Simulation summary

Task: estimate the rMGGAC result for a (110) slab of CdS [P42/mnm] (t_film = 17.5 Å).
Answer: work function 4.72 eV
Measurements on CdS (P63mc) find a work function of 5.01 eV.

Task: estimate the rVV10 result for a sheet of Hf2VS4Te2 [C2/m] (1 ML).
Answer: work function 5.51 eV

Task: estimate the DFT-PBEsol result for the (11-20) surface of CaPtGa [P-6m2] (6.4 Å film).
Answer: work function 3.65 eV

Q: What does DFT (LDA) give for a (010) slab of U2CrN3 [Immm] (t_film = 5.5 Å)?
A: The work function is 2.97 eV.

Task: estimate the DFT-r2SCAN result for a (100) film of Ru2Co3 (about 11 Å thick ({211} on the underlying cubic axes), with Fe for the outermost Ru) (remark: doubtful).
Answer: work function 4.54 eV

Q: What does PBEsol+SOC give for a (100) slab of CoAg3Cu2 [C2/m] (t_film = 4.1 Å)?
A: The work function is 4.52 eV.

Q: What does DFT-HSE06 give for a (10-11) slab of D019 WIr3 (t_film = 12.9 Å)?
A: The work function is 4.80 eV.

Task: estimate the AM05 result for the (111) surface of Co3Pd [Pm-3m] (8.3 Å film).
Answer: work function 4.80 eV

Q: What does DFT-r2SCAN give for a (001) slab of Sc4BBi2 [I4/mmm] (t_film = 22.4 Å)?
A: The work function is 2.93 eV.

Task: estimate the r2SCAN+rVV10 result for a (101) slab of Co2Cu5 [I4/mmm] (t_film = 10.0 Å).
Answer: work function 4.54 eV

Q: What does DFT-PBEsol give for a (001) slab of ZrNb2Mo2 [Cmcm] (t_film = 4.7 Å)?
A: The work function is 4.36 eV.

Q: What does vdW-DF-cx give for a (110) slab of Pd8Zn2Sb [C2/m] (t_film = 7.7 Å)?
A: The work function is 4.50 eV.